DFT results

At the LDA on r²SCAN+rVV10 geometries level, a tetragonal P4mm PbTiO3(001) ferroelectric capacitor with Ag(001) electrodes under short-circuit boundary conditions (film of 16 cation planes, TiO2 (bottom) and PbO (top) terminations, fcc Ag electrodes coherently strained to the film, sharp interfaces, monodomain, spontaneously switched from P down to P up) (remark: not checked against measurements; the electrode is strained by up to 5.0%; sensitive to the k-mesh; a band edge is near the Fermi level in r2SCAN+rVV10, so carriers may spill into the film) shows a normal component of the electric field within the film (negative if directed against the polarisation) of -2.7 MV/cm.
At the LDA on r²SCAN+rVV10 geometries level, a tetragonal P4mm PbTiO3(001) ferroelectric capacitor with Al(001) electrodes under short-circuit boundary conditions (16 cation planes thick, ending in TiO2 below and PbO above, fcc Al strained to fit the film, abrupt single-domain model, polarized away from the top interface) (remark: not checked against measurements; an electrode reconstructed; sensitive to the k-mesh; carriers spilled into the film in r2SCAN+rVV10, so barriers and fields reflect a pinned band edge, not the interface) shows a normal component of the electric field within the film (negative if directed against the polarisation) of -2.3 MV/cm.
At the r²SCAN+rVV10 level, (001)-oriented polar orthorhombic Hf0.5Zr0.5O2 (space group Pca2_1) between short-circuited (110)-oriented molybdenum electrodes (abrupt single-domain model, ordered alloy of 8 cation layers, bcc Mo coherently strained to the film, cubic fluorite as the polarization reference, full Sc substitution of the terminal cations and 1/2 O vacancies per terminal cation at the top interface, polarized downward) (remark: not checked against measurements) shows a normal component of the electric field within the film (negative if directed against the polarisation) of -6.0 MV/cm.
According to RPBE on r²SCAN+rVV10 geometries, a shorted Hf0.5Zr0.5O2 FeCAP (Pca21 phase, (001) orientation) with RuAl(110) on both sides (8 cation planes thick, ordered alloy, CsCl-type RuAl strained to fit the film, abrupt single-domain model, polarization counted from cubic fluorite, with 1/2 O removed and 1/2 N added for each outermost cation at its top interface, polarized toward the top interface) (remark: not checked against measurements) has a normal component of the electric field within the film (negative if directed against the polarisation) of 0.3 MV/cm.
According to TASK on r²SCAN+rVV10 geometries, a short-circuited SrNbO3/KNbO3/SrNbO3 (001) capacitor with a tetragonal P4mm film and SrO-terminated electrodes (17 cation planes thick, ending in NbO2, cubic perovskite SrNbO3 strained to fit the film, started as one domain, polarity named as it started) (remark: not checked against measurements; the film split into two opposed domains, so its polarization and field are only means; sensitive to the k-mesh; carriers spilled into the film in r2SCAN+rVV10, so barriers and fields reflect a pinned band edge, not the interface; rough, as the potential in the film isn't linear) has a normal component of the electric field within the film (negative if directed against the polarisation) of 0.3 MV/cm.
According to PBEsol on r²SCAN+rVV10 geometries, a short-circuited WSi2(110)/wurtzite Al0.86B0.14N(0001)/WSi2(110) capacitor (8 cation planes thick, ordered alloy with zigzag chains of the rarer cation, tetragonal WSi2 strained to fit the film, single domain) (remark: not checked against measurements; an interface reacted) has a normal component of the electric field within the film (negative if directed against the polarisation) of -2.7 MV/cm.
At the r²SCAN+rVV10 level, a short-circuited capacitor of tetragonal P4mm PbTiO3(001) with O-terminated IrO2(110) electrodes (11 cation planes thick, ending in TiO2, rutile IrO2 strained to fit the film, abrupt single-domain model) (remark: not checked against measurements; an electrode reconstructed; a band edge is near the Fermi level in r2SCAN+rVV10, so carriers may spill into the film) shows a normal component of the electric field within the film (negative if directed against the polarisation) of -2.1 MV/cm.
At the LDA on r²SCAN+rVV10 geometries level, a short-circuited SrVO3/PbZr0.5Ti0.5O3/SrVO3 (001) capacitor with a tetragonal P4mm film and SrO-terminated electrodes (17 cation planes, (Zr,Ti)O2-terminated ordered alloy, Pm-3m perovskite SrVO3 strained to fit the film, abrupt monodomain) (remark: not checked against measurements; sensitive to spin; carriers spilled into the film in r2SCAN+rVV10, so barriers and fields reflect a pinned band edge, not the interface) shows a normal component of the electric field within the film (negative if directed against the polarisation) of -4.9 MV/cm.
At the r²SCAN+rVV10 level, the short-circuited TiN(111)/wz-Al0.67Sc0.33N(0001)/TiN(111) heterostructure with each electrode terminated by its Ti plane (8 cation planes thick, ordered alloy with zigzag chains of the rarer cation, rock-salt TiN strained to fit the film, single domain, with 1/3 F added for each outermost cation at its top interface, polarized toward the top interface) (remark: not checked against measurements; the electrode is strained by up to 5.6%) shows a normal component of the electric field within the film (negative if directed against the polarisation) of 4.0 MV/cm.
At the PBEsol on r²SCAN+rVV10 geometries level, a shorted capacitor of wurtzite Zn0.67Mg0.33O (0001) between Ru(0001) electrodes (8 cation planes thick, ordered alloy with zigzag chains of the rarer cation, hcp Ru strained to fit the film, abrupt single-domain model) (remark: not checked against measurements; a band edge is near the Fermi level in r2SCAN+rVV10, so carriers may spill into the film) shows a normal component of the electric field within the film (negative if directed against the polarisation) of 5.2 MV/cm.
At the r²SCAN+rVV10 level, a shorted capacitor of polar (Pca21) HfO2 (111) between Ru(0001) electrodes (6 cation planes thick, hcp Ru strained to fit the film, abrupt single-domain model, polarization counted from cubic fluorite, with 1 O added for each outermost cation at its top interface, polarized toward the top interface) (remark: not checked against measurements) shows a normal component of the electric field within the film (negative if directed against the polarisation) of 5.9 MV/cm.
At the RPBE on r²SCAN+rVV10 geometries level, a shorted capacitor of polar (Pca21) Hf0.5Zr0.5O2 (111) between Pt(111) electrodes (6 cation planes thick, ordered alloy, fcc Pt strained to fit the film, abrupt single-domain model, polarization counted from cubic fluorite, with Al in place of all the outermost cations and 1/2 O removed for each outermost cation at its top interface, polarized away from the top interface) (remark: not checked against measurements; an electrode reconstructed) shows a normal component of the electric field within the film (negative if directed against the polarisation) of -0.5 MV/cm.
According to TASK on r²SCAN+rVV10 geometries, (001)-oriented polar orthorhombic HfO2 (space group Pca2_1) between short-circuited (110)-oriented molybdenum electrodes (8 cation planes thick, bcc Mo strained to fit the film, abrupt single-domain model, polarization counted from cubic fluorite, with 1/2 N added for each outermost cation at its top interface, polarized toward the top interface) (remark: not checked against measurements) has a normal component of the electric field within the film (negative if directed against the polarisation) of -0.2 MV/cm.
At the LDA on r²SCAN+rVV10 geometries level, a tetragonal P4mm PbZr0.5Ti0.5O3(001) ferroelectric capacitor with Ir(001) electrodes under short-circuit boundary conditions (16 cation planes thick, ending in (Zr,Ti)O2 below and PbO above, ordered alloy, fcc Ir strained to fit the film, abrupt single-domain model, polarized toward the top interface) (remark: not checked against measurements) shows a normal component of the electric field within the film (negative if directed against the polarisation) of 0.6 MV/cm.
According to RPBE on r²SCAN+rVV10 geometries, a shorted ZrO2 FeCAP (Pca21 phase, (001) orientation) with WSi2(110) on both sides (8 cation planes thick, tetragonal WSi2 strained to fit the film, abrupt single-domain model, polarization counted from cubic fluorite) (remark: not checked against measurements; the electrode is strained by up to 7.2%) has a normal component of the electric field within the film (negative if directed against the polarisation) of 5.8 MV/cm.
According to r²SCAN+rVV10, a shorted capacitor of polar (Pca21) Hf0.5Zr0.5O2 (001) between W(110) electrodes (8 cation planes thick, ordered alloy, bcc W strained to fit the film, abrupt single-domain model, polarization counted from cubic fluorite, with Zr in place of all the outermost cations at its top interface, polarized toward the top interface) (remark: not checked against measurements) has a normal component of the electric field within the film (negative if directed against the polarisation) of 3.1 MV/cm.
At the r²SCAN+rVV10 level, a shorted capacitor of wurtzite Ga0.67Sc0.33N (0001) between Ru-ended RuAl(001) electrodes (8 cation planes thick, ordered alloy with zigzag chains of the rarer cation, CsCl-type RuAl strained to fit the film, single domain) (remark: not checked against measurements; an interface reacted) shows a normal component of the electric field within the film (negative if directed against the polarisation) of -3.1 MV/cm.
According to LDA on r²SCAN+rVV10 geometries, a ZrO2(001) thin-film capacitor (monoclinic P21/c phase, Ir(110) electrodes, short-circuited) (film of 8 cation layers held to the polar phase's cell, 2-fold axis a along the polar phase's long axis, face-centred cubic Ir in-plane strained to the film, abrupt, single domain) (remark: not checked against measurements) has an electric field across the film thickness (magnitude) of 0.0 MV/cm.
According to RPBE on r²SCAN+rVV10 geometries, a shorted metal-ferroelectric-metal structure of Pca2_1 Hf0.5Zr0.5O2(001) with Ti-terminated TiN(111) as top and bottom electrodes (8 cation planes thick, ordered alloy, rock-salt TiN strained to fit the film, abrupt single-domain model, polarization counted from cubic fluorite, with V in place of all the outermost cations and 1/2 O added for each outermost cation at its top interface, polarized away from the top interface) (remark: not checked against measurements; some inner layers became distorted; sensitive to spin) has a normal component of the electric field within the film (negative if directed against the polarisation) of -8.6 MV/cm.
At the TASK on r²SCAN+rVV10 geometries level, (001)-oriented polar orthorhombic HfO2 (space group Pca2_1) between short-circuited (110)-oriented niobium electrodes (8 cation layers thick, bcc Nb strained to match the film, single domain with abrupt interfaces, polarization relative to cubic fluorite) (remark: not checked against measurements) shows a normal component of the electric field within the film (negative if directed against the polarisation) of 2.8 MV/cm.
According to LDA on r²SCAN+rVV10 geometries, the short-circuited TiN(111)/wz-AlN(0001)/TiN(111) heterostructure with each electrode terminated by its Ti plane (8 cation planes thick, rock-salt TiN strained to fit the film, abrupt single-domain model, with 1/3 N removed for each outermost cation at its top interface, polarized away from the top interface) (remark: not checked against measurements) has a normal component of the electric field within the film (negative if directed against the polarisation) of 7.0 MV/cm.
According to RPBE on r²SCAN+rVV10 geometries, a shorted metal-ferroelectric-metal structure of Pca2_1 Hf0.5Zr0.5O2(001) with O-terminated RuO2(100) as top and bottom electrodes (8 cation planes thick, ordered alloy, rutile RuO2 strained to fit the film, abrupt single-domain model, polarization counted from cubic fluorite, with 1 O removed for each outermost cation at its top interface, polarized away from the top interface) (remark: not checked against measurements; an electrode reconstructed; sensitive to spin) has a normal component of the electric field within the film (negative if directed against the polarisation) of -2.2 MV/cm.
According to TASK on r²SCAN+rVV10 geometries, a shorted Hf0.5Zr0.5O2 FeCAP (Pca21 phase, (001) orientation) with HfN(110) on both sides (d = 8 cation planes, ordered cation sublattice, B1-phase HfN strained to be commensurate with the film, one domain, abrupt junctions, P referred to the cubic fluorite parent phase) (remark: not checked against measurements; the electrode is strained by up to 5.1%) has a normal component of the electric field within the film (negative if directed against the polarisation) of -3.5 MV/cm.
According to LDA on r²SCAN+rVV10 geometries, (111)-oriented polar orthorhombic ZrO2 (space group Pca2_1) between short-circuited (0001)-oriented ruthenium electrodes (6 cation planes thick, hcp Ru strained to fit the film, abrupt single-domain model, polarization counted from cubic fluorite, with 1 O added for each outermost cation at its top interface, polarized away from the top interface) (remark: not checked against measurements) has a normal component of the electric field within the film (negative if directed against the polarisation) of -3.0 MV/cm.
At the PBEsol on r²SCAN+rVV10 geometries level, (0001)-oriented wurtzite-type Al0.67Sc0.33N between Ru(0001) electrodes at zero bias (8 cation planes thick, ordered alloy with zigzag chains of the rarer cation, hcp Ru strained to fit the film, abrupt single-domain model, with 1/3 N removed for each outermost cation at its top interface, polarized away from the top interface) (remark: not checked against measurements) shows a normal component of the electric field within the film (negative if directed against the polarisation) of 2.4 MV/cm.
According to LDA on r²SCAN+rVV10 geometries, a shorted capacitor of wurtzite Al0.86B0.14N (0001) between Ru(0001) electrodes (8 cation planes thick, ordered alloy with zigzag chains of the rarer cation, hcp Ru strained to fit the film, single domain) (remark: not checked against measurements; an interface reacted) has a normal component of the electric field within the film (negative if directed against the polarisation) of 3.6 MV/cm.
According to r²SCAN+rVV10, a shorted capacitor of polar (Pca21) Hf0.5Zr0.5O2 (001) between O-ended IrO2(100) electrodes (8 cation planes thick, ordered alloy, rutile IrO2 strained to fit the film, abrupt single-domain model, polarization counted from cubic fluorite, with 1 O removed for each outermost cation at its top interface, polarized toward the top interface) (remark: not checked against measurements; some inner layers became tetragonal or distorted; an electrode reconstructed) has a normal component of the electric field within the film (negative if directed against the polarisation) of -11.0 MV/cm.
At the TASK on r²SCAN+rVV10 geometries level, tetragonal P4mm BaTiO3 (001) grown on a SrO-terminated SrRuO3(001) bottom electrode and capped with a Pd(001) top electrode, in short circuit (17 cation layers ending in TiO2, cubic perovskite SrRuO3 and fcc Pd coherently strained to the film, ideal abrupt interfaces, single-domain, P ↓) (remark: not checked against measurements; sensitive to spin; a band edge is near the Fermi level in r2SCAN+rVV10, so carriers may spill into the film) shows a normal component of the electric field within the film (negative if directed against the polarisation) of -1.2 MV/cm.
According to LDA on r²SCAN+rVV10 geometries, (001)-oriented polar orthorhombic HfO2 (space group Pca2_1) between short-circuited (110)-oriented tungsten electrodes (8 cation planes thick, bcc W strained to fit the film, abrupt single-domain model, polarization counted from cubic fluorite, with 1 O added for each outermost cation at its top interface, polarized away from the top interface) (remark: not checked against measurements) has a normal component of the electric field within the film (negative if directed against the polarisation) of 1.1 MV/cm.
At the LDA on r²SCAN+rVV10 geometries level, a wurtzite-phase Al0.86Sc0.14N(0001) layer between two tantalum (111) contacts held at the same potential (8-cation-plane alloy film, zigzag-chain minority-cation order, Ta (bcc) strained to match, abrupt contacts, single-domain state) (remark: not checked against measurements; an electrode reconstructed) shows a normal component of the electric field within the film (negative if directed against the polarisation) of -0.7 MV/cm.
At the r²SCAN+rVV10 level, a shorted capacitor of wurtzite Al0.86Sc0.14N (0001) between N-ended TaN(111) electrodes (8 cation planes thick, ordered alloy with zigzag chains of the rarer cation, rock-salt TaN strained to fit the film, abrupt single-domain model) (remark: not checked against measurements; an electrode reconstructed) shows a normal component of the electric field within the film (negative if directed against the polarisation) of -0.3 MV/cm.
At the LDA on r²SCAN+rVV10 geometries level, a shorted HfO2-based FeCAP (Pca21 phase, (001) orientation) with NiSi2(001) electrodes terminated by silicon (monodomain ferroelectric 8 cation layers thick, NiSi2 (CaF2 structure) constrained to its in-plane lattice, abrupt interfaces, polarization with respect to Fm-3m fluorite) (remark: not checked against measurements; the electrode is strained by up to 6.7%; an electrode reconstructed) shows a normal component of the electric field within the film (negative if directed against the polarisation) of -0.4 MV/cm.